Simulation summary

At the HSE06 ΔSCF on r²SCAN+rVV10 geometries level, a Si atom (in Cl4Si2; bonded to 3 Cl and Si) of the adsorbed product of the step O-H* + O-Si(SiCl3)Cl2* → (O)2Si(SiCl3)Cl* + HCl (earlier: Si2Cl6 binds at O-H and loses Cl as HCl; SiCl3 = trichlorosilyl) on amorphous SiO₂ surface with OH at an areal density of 4.1 nm⁻² (at a coverage of 0.69/nm²) (remark: not checked against measurements; one small patch, and a learned potential made the glass; the surface is metastable, as it has a lower form; the product may have lower forms) shows a Si 2p3/2 core-level shift with respect to Si bound to 3 Cl and another Si in gaseous Si₂Cl₆ of -0.75 eV.

According to r²SCAN ΔSCF on r²SCAN+rVV10 geometries, a Si atom (bonded to N and 3 C; one of 2 alike) of intact adsorbed SiMe3(NHSiMe3) on 0.25 ML O(hcp)/Ru(0001)-(2×2) (at a coverage of 0.99/nm²) (remark: not checked against measurements; the hole is probably overscreened in this small cell) has a core-level Si 2p3/2 binding-energy shift (relative to Si bonded to N and 3 C in gaseous SiMe3(NHSiMe3), after adding the adsorbate-free surface's work function) of -0.19 eV and a final-state (screening) part of the Si 2p3/2 shift (relative to Si bonded to N and 3 C in gaseous SiMe3(NHSiMe3), after adding the adsorbate-free surface's work function) of -1.47 eV.